According to PET-OMAD-S (machine-learned potential), W6C5 (space group C2/m, no. 12) has a formation energy of 0.05 eV atom⁻¹.